Relaxed structures from a DFT study of interstitial O at the Ga core of the 30° Shockley partial in GaAs (F-43m)

They can include metastable forms and reference structures, such as a clean host or a free molecule. Learned potentials proposed many of the starting structures, and made any amorphous part.

The defect in the perfect supercell (As288Ga288O), relaxed in r2SCAN:
577
Lattice="20.8284 -19.6372 0 20.8284 19.6372 0 0 0 16.0337" pbc="T T T"
As 20.831 -17.18 -0.001
Ga 23.145 -16.362 -0.001
As 16.2 -13.91 -0.001
As 23.146 -13.908 -0.001
Ga 18.514 -13.092 -0.001
As 11.572 -10.636 0
As 18.514 -10.638 -0.002
Ga 13.885 -9.819 -0.001
As 13.884 -7.364 -0.001
Ga 9.257 -6.544 -0.001
As 9.257 -4.09 0
As 16.198 -4.093 -0.001
Ga 4.629 -3.27 0
Ga 11.571 -3.272 -0.001
As 4.63 -0.816 0
As 11.571 -0.817 0
As 18.515 -0.823 0.001
As 39.345 -0.815 -0.001
Ga 0.003 0.003 -0.001
Ga 6.945 0.004 0
Ga 13.886 0 0.001
Ga 20.828 -0.002 -0.001
Ga 34.713 -0.001 -0.001
As 6.947 2.459 0
As 13.887 2.454 0.003
As 20.829 2.452 0.004
As 34.714 2.453 -0.002
Ga 9.261 3.28 0.001
Ga 16.203 3.265 0.004
Ga 23.143 3.273 0.001
Ga 37.028 3.272 -0.001
As 9.264 5.735 0
As 16.204 5.718 0.013
As 23.144 5.727 0.004
As 30.086 5.729 0
Ga 18.516 6.54 0.011
Ga 25.458 6.547 0.002
Ga 32.4 6.546 -0.001
Ga 11.575 6.571 0.003
As 11.604 9.029 0
As 18.52 8.997 0.013
As 25.459 9.002 0.003
Ga 20.832 9.819 0.008
Ga 27.773 9.821 0.001
As 20.827 12.274 0.003
As 27.772 12.275 0.001
Ga 16.272 13.106 0.006
Ga 23.142 13.093 0.001
As 23.143 15.547 0
Ga 13.98 9.655 0.154
As 14.084 12.074 0.389
Ga 19.672 -16.364 2.003
As 19.672 -13.91 2.003
As 26.619 -13.906 2.003
Ga 15.043 -13.092 2.003
Ga 21.987 -13.091 2.002
As 15.042 -10.637 2.003
As 21.987 -10.637 2.001
As 28.94 -10.629 1.998
Ga 10.414 -9.817 2.004
Ga 17.356 -9.819 2.002
Ga 24.302 -9.818 1.999
As 10.413 -7.363 2.003
As 17.353 -7.365 2.002
As 24.297 -7.364 1.996
As 31.268 -7.358 1.963
Ga 12.726 -6.545 2.002
Ga 19.667 -6.548 2
Ga 26.611 -6.546 1.988
As 5.786 -4.09 2.004
As 12.727 -4.091 2.003
As 19.669 -4.094 2.002
As 26.611 -4.09 1.995
As 33.561 -4.096 2.003
Ga 8.1 -3.272 2.004
Ga 15.041 -3.274 2.003
Ga 21.983 -3.274 1.999
Ga 28.925 -3.269 1.993
Ga 35.873 -3.275 2.006
As 1.158 -0.818 2.004
As 8.1 -0.818 2.004
As 15.042 -0.82 2.005
As 21.984 -0.819 2.003
As 28.926 -0.815 1.997
As 35.873 -0.82 2.003
Ga 3.473 0.002 2.004
Ga 10.414 -0.001 2.005
Ga 17.358 -0.006 2.005
Ga 24.297 0.001 2
Ga 31.241 0.002 1.999
Ga 38.187 0 2.004
As 17.359 2.446 2.011
As 3.474 2.457 2.003
As 10.413 2.453 2.006
As 24.299 2.455 2.004
As 31.242 2.456 2.001
As 38.186 2.455 2.003
Ga 5.789 3.277 2.003
Ga 12.727 3.269 2.007
Ga 19.672 3.268 2.009
Ga 26.613 3.275 2.002
Ga 33.556 3.273 2.002
As 12.73 5.721 2.008
As 19.675 5.723 2.013
As 26.614 5.729 2.005
As 33.557 5.728 2.003
Ga 21.988 6.545 2.009
Ga 28.928 6.548 2.003
Ga 8.106 6.553 2.003
As 21.99 9 2.011
As 28.929 9.002 2.005
Ga 10.432 9.824 1.999
Ga 17.386 9.797 2.037
Ga 24.303 9.82 2.007
As 17.379 12.26 2.032
As 24.301 12.275 2.005
Ga 19.689 13.086 2.021
Ga 26.615 13.094 2.004
As 19.671 15.543 2.004
Ga 21.986 16.364 2.005
Ga 33.581 -6.544 2.15
Ga 15.072 6.451 2.063
As 15.114 8.877 2.135
As 20.83 -17.182 4.007
Ga 23.145 -16.363 4.007
As 16.2 -13.91 4.007
As 23.145 -13.909 4.006
Ga 18.514 -13.092 4.007
Ga 25.46 -13.089 4.006
As 11.571 -10.636 4.008
As 18.514 -10.638 4.006
As 25.461 -10.635 4.003
Ga 13.885 -9.819 4.007
Ga 20.828 -9.82 4.004
Ga 27.777 -9.816 4
As 13.882 -7.364 4.006
As 20.824 -7.365 4.003
As 27.775 -7.361 3.989
Ga 9.257 -6.544 4.008
Ga 16.195 -6.546 4.005
Ga 23.137 -6.546 3.998
Ga 30.093 -6.547 3.965
As 9.257 -4.09 4.008
As 16.197 -4.092 4.007
As 23.139 -4.091 4.002
As 30.085 -4.091 3.993
As 37.031 -4.094 4.01
Ga 4.63 -3.271 4.009
Ga 11.571 -3.274 4.008
Ga 18.512 -3.276 4.006
Ga 25.453 -3.271 3.998
Ga 32.397 -3.268 4.001
As 4.63 -0.816 4.008
As 11.57 -0.82 4.009
As 18.513 -0.823 4.01
As 25.454 -0.817 4.003
As 32.398 -0.815 4.004
As 39.344 -0.819 4.008
Ga 0.001 0.001 4.008
Ga 6.944 0.002 4.008
Ga 13.885 -0.004 4.011
Ga 20.826 -0.002 4.007
Ga 27.768 0.004 4
Ga 34.714 0 4.005
As 13.887 2.449 4.013
As 6.944 2.457 4.008
As 20.829 2.452 4.012
As 27.77 2.458 4.005
As 34.714 2.455 4.006
Ga 16.213 3.231 4.034
Ga 9.259 3.275 4.01
Ga 23.142 3.273 4.009
Ga 30.084 3.277 4.004
Ga 37.028 3.273 4.007
As 9.261 5.73 4.009
As 23.145 5.728 4.013
As 30.085 5.73 4.007
Ga 11.578 6.543 4.013
Ga 18.526 6.532 4.026
Ga 25.458 6.548 4.009
Ga 32.399 6.547 4.007
As 11.576 8.998 4.012
As 18.538 8.989 4.038
As 25.459 9.002 4.011
Ga 20.846 9.815 4.025
Ga 27.773 9.821 4.009
As 20.845 12.27 4.022
As 27.772 12.275 4.008
Ga 16.216 13.089 4.034
Ga 23.154 13.093 4.014
As 23.145 15.547 4.009
Ga 18.517 16.363 4.009
As 16.227 5.673 4.06
Ga 13.896 9.791 4.062
As 13.911 12.251 4.108
Ga 19.672 -16.364 6.011
As 19.672 -13.91 6.011
As 26.616 -13.908 6.011
Ga 15.042 -13.091 6.011
Ga 21.987 -13.092 6.01
As 15.042 -10.637 6.011
As 21.986 -10.638 6.008
As 28.93 -10.634 6.009
Ga 10.415 -9.817 6.012
Ga 17.355 -9.82 6.01
Ga 24.299 -9.818 6.006
As 10.414 -7.363 6.012
As 17.349 -7.366 6.008
As 24.295 -7.363 5.999
As 31.236 -7.361 5.985
Ga 12.727 -6.546 6.012
Ga 19.661 -6.548 6.003
Ga 26.61 -6.544 5.99
As 5.787 -4.089 6.013
As 12.727 -4.092 6.013
As 19.667 -4.094 6.009
As 26.609 -4.089 6
As 33.553 -4.09 6.008
Ga 8.101 -3.271 6.013
Ga 15.041 -3.275 6.013
Ga 21.98 -3.273 6.005
Ga 28.923 -3.27 5.995
Ga 35.868 -3.274 6.011
As 1.159 -0.817 6.012
As 8.101 -0.817 6.013
As 15.043 -0.822 6.015
As 21.983 -0.819 6.01
As 28.924 -0.815 6.002
As 35.87 -0.819 6.01
Ga 3.473 0.002 6.012
Ga 10.415 0.001 6.013
Ga 17.361 -0.017 6.023
Ga 24.296 0.003 6.006
Ga 31.237 0.007 6.004
Ga 38.185 0 6.011
As 17.368 2.431 6.036
As 3.473 2.456 6.012
As 10.416 2.455 6.014
As 24.299 2.457 6.012
As 31.24 2.46 6.008
As 38.186 2.454 6.011
Ga 5.787 3.275 6.012
Ga 12.731 3.27 6.017
Ga 19.676 3.265 6.021
Ga 26.612 3.278 6.008
Ga 33.556 3.275 6.009
As 12.732 5.725 6.02
As 19.681 5.72 6.029
As 26.614 5.731 6.013
As 33.556 5.729 6.011
Ga 8.102 6.548 6.012
Ga 15.051 6.528 6.038
Ga 21.993 6.542 6.022
Ga 28.928 6.55 6.011
As 21.997 8.997 6.027
As 28.929 9.004 6.013
Ga 10.417 9.821 6.012
Ga 17.367 9.811 6.033
Ga 24.308 9.819 6.019
As 17.374 12.267 6.03
As 24.308 12.274 6.018
Ga 19.684 13.09 6.023
Ga 26.62 13.094 6.015
As 19.674 15.545 6.014
Ga 21.988 16.365 6.013
Ga 33.548 -6.545 6.051
As 15.056 8.982 6.059
As 20.829 -17.182 8.016
Ga 23.144 -16.364 8.016
As 16.199 -13.91 8.015
As 23.143 -13.91 8.015
Ga 18.514 -13.092 8.015
Ga 25.458 -13.091 8.015
As 11.572 -10.635 8.016
As 18.512 -10.639 8.014
As 25.455 -10.636 8.011
Ga 13.886 -9.818 8.016
Ga 20.826 -9.821 8.012
Ga 27.768 -9.816 8.01
As 13.884 -7.364 8.016
As 20.813 -7.367 8.005
As 27.756 -7.361 7.996
Ga 9.259 -6.544 8.018
Ga 16.197 -6.547 8.015
Ga 23.12 -6.545 7.995
Ga 30.07 -6.542 7.98
As 9.258 -4.089 8.017
As 16.198 -4.093 8.017
As 23.135 -4.091 8.007
As 30.077 -4.085 7.999
As 37.028 -4.091 8.014
Ga 4.631 -3.271 8.017
Ga 11.572 -3.272 8.017
Ga 18.514 -3.281 8.018
Ga 25.448 -3.268 8.002
Ga 32.389 -3.261 8.003
As 4.63 -0.816 8.017
As 11.572 -0.817 8.018
As 18.518 -0.829 8.025
As 25.452 -0.814 8.008
As 32.394 -0.808 8.008
As 39.343 -0.818 8.016
Ga 0.001 0.001 8.016
Ga 6.944 0.003 8.017
Ga 13.887 -0.001 8.019
Ga 20.829 -0.004 8.018
Ga 27.764 0.009 8.003
Ga 34.711 0.004 8.012
As 6.944 2.457 8.017
As 13.887 2.453 8.023
As 20.832 2.45 8.024
As 27.768 2.462 8.011
As 34.713 2.457 8.014
Ga 9.259 3.275 8.018
Ga 16.203 3.265 8.031
Ga 23.145 3.271 8.02
Ga 30.082 3.281 8.01
Ga 37.028 3.273 8.015
As 9.259 5.73 8.017
As 16.206 5.719 8.042
As 23.148 5.726 8.024
As 30.085 5.734 8.015
Ga 11.573 6.548 8.022
Ga 18.519 6.541 8.03
Ga 25.46 6.547 8.02
Ga 32.4 6.548 8.015
As 11.572 9.003 8.02
As 18.522 8.996 8.036
As 25.463 9.001 8.023
Ga 20.835 9.817 8.028
Ga 27.775 9.821 8.019
As 13.891 12.265 8.015
As 20.839 12.272 8.025
As 27.775 12.275 8.019
Ga 16.203 13.092 8.024
Ga 23.151 13.093 8.021
As 23.146 15.547 8.018
Ga 18.515 16.365 8.017
Ga 13.889 9.81 8.052
Ga 19.671 -16.365 10.02
As 19.67 -13.911 10.019
As 26.615 -13.907 10.02
Ga 15.043 -13.091 10.02
Ga 21.985 -13.093 10.019
As 15.042 -10.637 10.02
As 21.982 -10.64 10.017
As 28.925 -10.633 10.016
Ga 10.416 -9.817 10.022
Ga 17.357 -9.82 10.019
Ga 24.296 -9.821 10.015
Ga 31.237 -9.807 10.016
As 10.415 -7.363 10.022
As 17.354 -7.366 10.019
As 24.261 -7.366 9.997
As 31.221 -7.352 9.981
Ga 19.668 -6.55 10.017
Ga 12.728 -6.545 10.021
Ga 26.558 -6.54 9.975
Ga 33.543 -6.535 9.968
As 5.788 -4.089 10.021
As 12.728 -4.09 10.021
As 19.671 -4.097 10.021
As 26.601 -4.086 10.003
As 33.546 -4.08 10.004
Ga 8.102 -3.27 10.021
Ga 15.042 -3.274 10.021
Ga 21.983 -3.275 10.016
Ga 28.912 -3.255 9.995
Ga 35.863 -3.267 10.011
As 1.159 -0.817 10.02
As 8.101 -0.815 10.021
As 15.043 -0.819 10.024
As 21.986 -0.821 10.021
As 28.919 -0.804 10.005
As 35.869 -0.814 10.016
Ga 3.473 0.002 10.021
Ga 10.416 0.003 10.022
Ga 17.358 -0.005 10.026
Ga 24.299 0 10.017
Ga 31.232 0.016 10.006
Ga 38.184 0.001 10.018
As 17.36 2.45 10.033
As 3.473 2.456 10.02
As 10.416 2.458 10.023
As 24.302 2.454 10.023
As 31.239 2.467 10.014
As 38.185 2.455 10.019
Ga 5.787 3.276 10.021
Ga 12.73 3.276 10.026
Ga 19.674 3.27 10.028
Ga 26.614 3.275 10.019
Ga 33.556 3.276 10.018
As 12.731 5.731 10.028
As 19.676 5.724 10.033
As 26.616 5.729 10.023
As 33.557 5.73 10.02
Ga 8.102 6.55 10.021
Ga 15.046 6.548 10.041
Ga 21.989 6.545 10.028
Ga 28.93 6.548 10.022
As 21.991 8.999 10.031
As 28.931 9.002 10.023
Ga 17.358 9.817 10.037
Ga 24.304 9.82 10.026
As 17.366 12.273 10.024
As 24.306 12.274 10.025
Ga 19.678 13.092 10.024
Ga 26.619 13.094 10.023
As 19.675 15.547 10.02
Ga 21.989 16.366 10.021
As 15.043 9.003 10.063
Ga 29.955 -6.525 11.916
As 13.885 12.298 11.937
As 20.829 -17.181 12.024
Ga 23.144 -16.364 12.024
As 16.2 -13.91 12.024
As 23.142 -13.911 12.024
Ga 18.514 -13.092 12.024
Ga 25.456 -13.092 12.024
As 11.572 -10.636 12.025
As 18.513 -10.638 12.024
As 25.454 -10.639 12.021
Ga 13.886 -9.819 12.024
Ga 20.828 -9.821 12.023
Ga 27.769 -9.82 12.023
As 13.885 -7.364 12.025
As 20.823 -7.368 12.022
As 27.681 -7.367 11.973
Ga 9.258 -6.544 12.026
Ga 16.198 -6.547 12.024
Ga 23.134 -6.547 12.018
As 9.258 -4.089 12.025
As 16.199 -4.093 12.025
As 23.139 -4.092 12.02
As 30.063 -4.074 11.992
As 37.032 -4.08 12.013
Ga 4.631 -3.27 12.025
Ga 11.572 -3.271 12.025
Ga 18.514 -3.277 12.024
Ga 25.452 -3.272 12.015
Ga 32.379 -3.241 11.996
As 4.631 -0.815 12.025
As 11.572 -0.816 12.026
As 18.516 -0.823 12.028
As 25.455 -0.818 12.021
As 32.388 -0.796 12.008
As 39.344 -0.814 12.023
Ga 0.002 0.002 12.024
Ga 6.945 0.004 12.025
Ga 13.886 0.002 12.027
Ga 20.829 -0.003 12.025
Ga 27.768 0.005 12.017
Ga 34.71 0.002 12.02
As 6.945 2.459 12.025
As 13.887 2.457 12.03
As 20.831 2.452 12.03
As 27.77 2.458 12.023
As 34.713 2.457 12.023
Ga 9.259 3.279 12.026
Ga 16.202 3.271 12.035
Ga 23.144 3.272 12.027
Ga 30.085 3.275 12.024
Ga 37.028 3.273 12.024
As 9.26 5.734 12.027
As 16.204 5.727 12.043
As 23.145 5.727 12.031
As 30.086 5.729 12.026
Ga 18.517 6.545 12.036
Ga 25.459 6.547 12.028
Ga 32.4 6.547 12.025
Ga 11.574 6.555 12.031
As 11.569 9.013 12.023
As 18.518 9 12.039
As 25.46 9.002 12.03
Ga 20.832 9.819 12.034
Ga 27.773 9.821 12.027
As 20.836 12.273 12.027
As 27.773 12.275 12.027
Ga 16.198 13.108 12.012
Ga 23.148 13.094 12.027
As 23.145 15.548 12.025
Ga 18.519 16.37 12.022
Ga 13.871 9.846 12.059
Ga 33.329 -6.439 13.713
As 31.076 -7.328 13.887
Ga 19.672 -16.364 14.028
As 19.672 -13.91 14.028
As 26.618 -13.906 14.028
Ga 15.043 -13.092 14.029
Ga 21.986 -13.092 14.028
As 15.042 -10.638 14.029
As 21.985 -10.638 14.027
As 28.946 -10.627 14.028
Ga 10.415 -9.817 14.03
Ga 17.357 -9.82 14.028
Ga 24.3 -9.819 14.027
Ga 31.262 -9.771 14.02
As 10.414 -7.363 14.03
As 17.354 -7.366 14.028
As 24.291 -7.364 14.024
Ga 12.728 -6.545 14.029
Ga 19.667 -6.548 14.027
Ga 26.604 -6.544 14.019
As 5.787 -4.089 14.03
As 12.728 -4.091 14.029
As 19.67 -4.095 14.028
As 26.608 -4.09 14.019
As 33.544 -4.04 14.001
Ga 8.101 -3.27 14.029
Ga 15.042 -3.274 14.029
Ga 21.983 -3.274 14.025
Ga 28.92 -3.268 14.01
Ga 35.876 -3.269 14.014
As 1.159 -0.816 14.028
As 8.101 -0.815 14.029
As 15.043 -0.819 14.031
As 21.985 -0.82 14.029
As 28.925 -0.814 14.021
As 35.87 -0.815 14.026
Ga 3.473 0.003 14.029
Ga 10.416 0.004 14.03
Ga 17.358 -0.005 14.031
Ga 24.299 0 14.026
Ga 31.24 0 14.027
Ga 38.186 0.002 14.028
As 17.361 2.448 14.035
As 3.474 2.457 14.029
As 10.417 2.459 14.031
As 24.3 2.455 14.03
As 31.242 2.455 14.028
As 38.186 2.456 14.028
Ga 5.788 3.277 14.029
Ga 12.731 3.279 14.034
Ga 19.673 3.271 14.034
Ga 26.613 3.275 14.028
Ga 33.556 3.273 14.028
As 12.731 5.736 14.037
As 19.674 5.725 14.039
As 26.615 5.729 14.031
As 33.557 5.727 14.029
Ga 21.987 6.545 14.035
Ga 28.929 6.548 14.03
Ga 8.103 6.557 14.03
Ga 15.045 6.556 14.043
As 21.989 9 14.037
As 28.93 9.002 14.031
Ga 17.36 9.815 14.044
Ga 24.302 9.82 14.033
As 17.359 12.273 14.014
As 24.302 12.275 14.032
Ga 19.674 13.094 14.026
Ga 26.615 13.094 14.031
As 19.673 15.548 14.028
Ga 21.988 16.367 14.029
As 15.043 9.015 14.067
O 12.911 12.138 15.124
Ga 25.46 -13.088 16.032
As 25.462 -10.634 16.03
Ga 20.828 -9.82 16.031
Ga 27.778 -9.814 16.026
As 20.823 -7.366 16.03
As 27.774 -7.36 16.022
Ga 16.197 -6.547 16.032
Ga 23.136 -6.547 16.028
Ga 30.093 -6.535 15.985
As 23.14 -4.092 16.029
As 30.076 -4.084 16.018
As 37.029 -4.083 16.027
Ga 18.513 -3.277 16.032
Ga 25.454 -3.272 16.025
Ga 32.389 -3.28 16.03
As 25.455 -0.818 16.029
As 32.4 -0.823 16.032
Ga 27.769 0.002 16.027
As 27.77 2.457 16.031
Ga 30.084 3.275 16.032
Ga 18.518 16.369 16.031
